At the HSE06 on r2SCAN geometries level, an O atom (bonded to 1 In and 2 Ga; to 2 Ga and 1 Zn without the defect; 3.61 Å from the defect) at an O vacancy holding two H (charge +2; as one H on metal and a hydroxyl; the missing O was bonded to 1 In, 1 Ga and 2 Zn; nearest metals Ga at 1.9 Å, Zn at 2.1 Å, Zn at 2.5 Å, In at 2.6 Å and Ga at 3.5 Å) in InGaZnO4 quenched into the amorphous state at 3 K ps⁻¹ (remark: such values missed their lab check; a learned potential made the glass; includes a lasting rearrangement of the glass) shows a quadrupole coupling C_Q of ¹⁷O of -1.00 MHz.